Ba4SmSbS4 in I4/m was studied in HSE06 (remark: 4f levels left out), where its theoretical band gap equals 1.40 eV.